{"formula": "Cu2O (red copper oxide)", "case": "neutral O monovacancy, cuprite, neutral", "xc": "HSE06", "remark": "this method missed its lab check", "formation energy E_f for μ = ½E(isolated O2) [eV]": 2.20}
{"formula": "β-trisilicon tetranitride", "case": "substitutional P on the Si site neighboring substitutional O on the N site", "xc": "HSE06", "remark": "the host may rearrange around O_N(0)", "E_bind (neutral defects, energy cost of separating the pair) [eV]": 3.98}
{"formula": "delafossite AgFeO2", "sg": "R-3m", "xc": "r2SCAN+U", "net magnetic moment μ [μB/atom]": 0.00}
{"formula": "BaMgBiF", "sg": "P4/nmm", "case": "(101) surface, ending in Bi over MgF, from the bulk band edges", "xc": "r2SCAN+rVV10", "ionization potential (IP) [eV]": 4.56}
{"formula": "CdSnF6", "sg": "R-3", "case": "substitutional Nb on the Sn site", "xc": "HSE06", "(+/0) charge transition level above the VBM [eV]": 5.13, "(+/0) charge transition level below the CBM [eV]": 1.12}
{"formula": "monoclinic hafnium(IV) oxide", "case": "interstitial Cu neighboring substitutional N on the O site", "xc": "r2SCAN", "remark": "N_O–Cu_i(+5) may not be converged; the host may rearrange around N_O(+3)", "E_bind (N_O³⁺ + Cu_i²⁺ -> (N_O–Cu_i)⁵⁺, energy cost of separating the pair) [eV]": -0.96}
{"formula": "Zr2Pt2GaSb", "sg": "I-42d", "case": "substitutional N on the Sb site", "xc": "DD-RSH-CAM", "(0/-) charge transition level above the VBM [eV]": 0.70, "(0/-) charge transition level below the CBM [eV]": 0.52, "(-/2-) charge transition level above the VBM [eV]": 0.98, "(-/2-) charge transition level below the CBM [eV]": 0.24, "(2-/3-) charge transition level above the VBM [eV]": 1.06, "(2-/3-) charge transition level below the CBM [eV]": 0.16}
{"formula": "lithiowodginite (LiTa3O8)", "case": "substitutional Mg on the Li site, at the allowed chemical potentials that minimize its formation energy", "xc": "r2SCAN with HSE06 band edges", "remark": "further charges may be stable", "formation energy E_f of the defect with charge +1 for a Fermi level at the top of the valence band [eV]": -4.33, "formation energy E_f of the defect with charge 0 for a Fermi level at the top of the valence band [eV]": 0.35}
{"formula": "Ga3AlSb4", "sg": "P-43m", "case": "O on Sb's site", "xc": "r2SCAN+rVV10 with HSE06 band edges", "remark": "further charges may be stable", "ZPL of the conduction-band-to-defect transition (initial charge state +1) [eV]": 0.56, "Franck–Condon relaxation energy on electron trapping by the +1 charge state [eV]": 0.30, "avg. phonon energy (e⁻ capture at q = +1) [meV]": 11, "lower limit on the Huang–Rhys factor for electron capture by a center of charge +1": 27.8, "classical barrier for nonradiative electron capture in the +1 charge state [eV]": 0.06}
{"formula": "Zr(NH3)F4", "sg": "P-1", "xc": "r2SCAN+rVV10", "exfoliation energy (E_exf) [meV Å⁻²]": 32.7, "exfoliation energy E_exf [meV per atom]": 41, "depth of the monolayer valence band maximum below the vacuum level [eV]": 7.76, "E_vac − E_CBM (monolayer) [eV]": 1.88}
{"formula": "hexagonal Li3P", "sg": "P63/mmc", "case": "Li vacancy, site 4f at 1/3 2/3 0.58, in the growth that favours it most", "xc": "r2SCAN with HSE06 band edges", "midgap formation energy [eV]": 0.68}
{"formula": "Ir (iridium)", "case": "Ir-vacancy-assisted migration of Ir-site Ru", "xc": "r2SCAN", "migration barrier for 3D diffusion [eV]": 2.81, "maximum saddle-point energy of jumps in which the solute moves [eV]": 2.81, "activation energy of diffusion [eV]": 4.44, "E_f^vac [eV]": 1.58, "binding energy between a solute atom and a vacancy (positive if favourable) [eV]": -0.05}